According to GGA-PBEsol, the (100) surface plane of SiC [#51] (9.0 Å thick film) has a conduction band minimum below the vacuum level of 4.1 eV. When SiC (6H, P63mc) is measured, the electron affinity is 3.9 eV (298 K).
According to GGA-PBEsol, the (110) surface plane of TaAs [#109] (3.6 Å thick film) has a WF of 4.4 eV.
At the r2SCAN meta-GGA level, the point defect Va_Si⁰ in ordered Sn₀.₅Ge₀.₂₅Si₀.₂₅ [#115] (32-atom simulation cell, with respect to the elemental phases) shows an energy of formation of 1.5 eV.
At the HSE06 hybrid DFT level, the point defect Se_S (site 3 of 3) in ordered MoS₀.₇₅Te₁.₂₅ [#6] (1 out of 6) shows a computed maximum gap around the Fermi energy of 0.989 eV and a computed highest occupied to lowest unoccupied eigenvalue gap of 0.989 eV.
According to PBE0@PBE, the (001) surface plane of scheelite-type NaO₄I [#88] (11.7 Å thick film) has an IP of 9.9 eV.
At the r2SCAN meta-GGA level, the (100) surface plane of Cd₃Se₂S [#44] (8.6 Å thick film) (remark: doubtful: it includes the strain energy of another functional's geometry) shows a surface energy of 0.4 J/m^2.
According to GGA-PBE, a neutral Ta vacancy in monoclinic LaTaO4 [P21/c] (24-atom cell, from the pure elements) has an energy of formation of 13.6 eV.
At the LAK level, the point defect Ce_In (site 3 of 3) in ordered In₁.₅Ga₀.₅O₃ [#146] (16.7% Ce substitution) (remark: doubtful: the moment doesn't fit the electron count, so bands are partly filled on this k-mesh) shows a M_tot per cell of 0.738 μB and a highest spin magnetic moment among all atomic sites of 0.787 μB.